barium vanadium oxide Ba2VO4 (P21/c) / r2SCAN+U / ΔHf -2.96 eV/atom
lithium cadmium indium selenide LiCd2InSe4 (Cm) / r2SCAN / ΔHf -0.89 eV/atom
Zr3BN (Cmcm) / r2SCAN / ΔHf -1.07 eV/atom
barium lanthanum oxide BaLa2O4 (Cmce) / HSE06 / ΔHf -3.05 eV/atom
Li-Pd-Au compound Li2Pd3Au7 (Fmmm) / r2SCAN+rVV10 / ΔHf -0.26 eV/atom
Al2Te4O11 (P21/c) / HSE06 / ΔHf -1.60 eV/atom
cubic Ti2C / r2SCAN+rVV10 / ΔHf -0.76 eV/atom
K-Mg-Pb compound K2Mg6Pb3 (P-62m) / r2SCAN / ΔHf -0.13 eV/atom
YTeSe (Cmcm) / r2SCAN+rVV10 / ΔHf -1.62 eV/atom
scandium nickel silicide Sc3Ni4Si4 (Immm) / r2SCAN / ΔHf -0.86 eV/atom
LiCa3Ga3 (C2/m) / r2SCAN / ΔHf -0.44 eV/atom
D019 Fe3Ga / r2SCAN / ΔHf -0.09 eV/atom